DFT results

crystal & space group & case & method & remark & result \\
\hline
Mg3ZnAl3Ge2 & P-62m & (10-10) surface, 17.5 Å film & GGA-PBEsol & - & mean density of states in a window of roughly ±0.2 eV centred on EF 0.306 states/eV per atom \\
Mg6In2Ga & P-62m & - & r²SCAN+SOC & - & mean density of states in a window of roughly ±0.2 eV centred on EF 0.326 states/eV per atom \\
Rh2Pd13(001) & P-1 & 7.6-Å-thick slab & HISS & - & mean density of states in a window of roughly ±0.2 eV centred on EF 0.377 states/eV per atom; electron spin polarization in an energy window around EF -54.73 %; largest on-site spin moment 1.814 Bohr magnetons \\
Sr4Sb2N & I4/mmm & (100) surface, 7.5 Å film & HSE & - & mean density of states in a window of roughly ±0.2 eV centred on EF 0.575 states/eV per atom \\
Li3SmBi2 & P-3m1 & - & LDA+U & - & mean density of states in a window of roughly ±0.2 eV centred on EF 0.540 states/eV per atom; electron spin polarization in an energy window around EF 28.31 %; largest on-site spin moment 5.669 Bohr magnetons \\
CaMgGa3 & I-4m2 & - & r²SCAN & - & mean density of states in a window of roughly ±0.2 eV centred on EF 0.219 states/eV per atom \\
V5MoMn4(101) & P4/mmm & 11.3-Å-thick slab & OFR2 & - & mean density of states in a window of roughly ±0.2 eV centred on EF 0.768 states/eV per atom \\
ThPt2B2C(100) & I4/mmm & 7.6-Å-thick slab & HSE & - & mean density of states in a window of roughly ±0.2 eV centred on EF 0.496 states/eV per atom \\
Sc3Zn4Si2 & P-62m & (10-10) surface, 11.1 Å film & LDA & - & mean density of states in a window of roughly ±0.2 eV centred on EF 0.420 states/eV per atom \\
Ta4Cr(100) & I4/m & 3.6-Å-thick slab & r²SCAN+rVV10 & - & mean density of states in a window of roughly ±0.2 eV centred on EF 0.971 states/eV per atom; electron spin polarization in an energy window around EF -13.88 %; largest on-site spin moment 3.860 Bohr magnetons \\
BaYZn2Ge2(11-20) & P-3m1 & 6.4-Å-thick slab & r²SCAN & - & mean density of states in a window of roughly ±0.2 eV centred on EF 0.428 states/eV per atom \\
Ta2Co(100) & I4/mcm & 6.1-Å-thick slab & SG4 & - & mean density of states in a window of roughly ±0.2 eV centred on EF 1.256 states/eV per atom \\
PtAgBi6(11-20) & R-3 & 10.5-Å-thick slab & HSE & - & mean density of states in a window of roughly ±0.2 eV centred on EF 0.399 states/eV per atom \\
Ba2Au5Ga & - & (100)-oriented film, ≈10-Å-thick layer with the outermost Au substituted by Zn, indices in the ordered crystal's lattice basis & r²SCAN & - & mean density of states in a window of roughly ±0.2 eV centred on EF 0.511 states/eV per atom \\
Pt2CuIn4 & R-3m & - & HSE & - & mean density of states in a window of roughly ±0.2 eV centred on EF 0.376 states/eV per atom \\
Sc5RhAg4 & P4/mmm & (101) surface, 6.5 Å film & optB88-vdW & doubtful & mean density of states in a window of roughly ±0.2 eV centred on EF 1.049 states/eV per atom \\
Zr4PtCu & P4/mmm & - & r²SCAN+SOC & - & mean density of states in a window of roughly ±0.2 eV centred on EF 0.608 states/eV per atom \\
TiTaSi & P4/nmm & - & MVS & - & mean density of states in a window of roughly ±0.2 eV centred on EF 0.532 states/eV per atom \\
Rh5Pt2 & I4/mmm & (100) surface, 6.7 Å film & BEEF-vdW & - & mean density of states in a window of roughly ±0.2 eV centred on EF 1.825 states/eV per atom \\
WMo9(110) & P4/mmm & 4.4-Å-thick slab & GGA-PBEsol & doubtful & mean density of states in a window of roughly ±0.2 eV centred on EF 0.869 states/eV per atom \\
Au5Ag2In3(001) & C2/c & 10.3-Å-thick slab & r²SCAN+SOC & - & mean density of states in a window of roughly ±0.2 eV centred on EF 0.300 states/eV per atom \\
Y3Pd2(100) & P4/mbm & 3.8-Å-thick slab & MS-PBEl & - & mean density of states in a window of roughly ±0.2 eV centred on EF 1.084 states/eV per atom \\
ZnSn2Bi(11-20) & R3m & 4.4-Å-thick slab & TASK & doubtful & mean density of states in a window of roughly ±0.2 eV centred on EF 0.147 states/eV per atom \\
PuAl4(100) & Imma & 8.8-Å-thick slab & GGA-PBEsol & not the ground state & mean density of states in a window of roughly ±0.2 eV centred on EF 1.747 states/eV per atom; electron spin polarization in an energy window around EF 66.95 %; largest on-site spin moment 5.099 Bohr magnetons \\
CoSn8(10-10) & P-62m & 20.8-Å-thick slab & r²SCAN & - & mean density of states in a window of roughly ±0.2 eV centred on EF 0.510 states/eV per atom \\
LaYS2(11-20) & R-3m & 7.9-Å-thick slab & GGA-PBEsol & - & mean density of states in a window of roughly ±0.2 eV centred on EF 0.600 states/eV per atom \\
Fe8Ir(110) & I4/mmm & 12.1-Å-thick slab & r²SCAN & - & mean density of states in a window of roughly ±0.2 eV centred on EF 0.738 states/eV per atom; electron spin polarization in an energy window around EF -56.30 %; largest on-site spin moment 3.109 Bohr magnetons \\
Ti4Nb2CN5 & C2/m & (100) surface, 4.5 Å film & r²SCAN+D3(BJ) & doubtful & mean density of states in a window of roughly ±0.2 eV centred on EF 0.476 states/eV per atom \\
karelianite (divanadium trioxide) & - & (10-11)-oriented surface, 7.9-Å-thick slab & GGA-PBEsol & - & mean density of states in a window of roughly ±0.2 eV centred on EF 0.507 states/eV per atom; electron spin polarization in an energy window around EF 21.70 %; largest on-site spin moment 0.384 Bohr magnetons \\
Fe7GaAl4(10-10) & P-3m1 & 10.5-Å-thick slab & HISS & - & mean density of states in a window of roughly ±0.2 eV centred on EF 0.182 states/eV per atom; electron spin polarization in an energy window around EF 35.36 %; largest on-site spin moment 3.256 Bohr magnetons \\
SrAu2Zn2(100) & I4/mmm & 8.4-Å-thick slab & HSE & doubtful & mean density of states in a window of roughly ±0.2 eV centred on EF 0.355 states/eV per atom \\
SrPd5Bi2 & - & (001)-oriented film, ≈12-Å-thick layer with the outermost Bi substituted by Sb, indices in the ordered crystal's lattice basis & HSE & - & mean density of states in a window of roughly ±0.2 eV centred on EF 0.473 states/eV per atom \\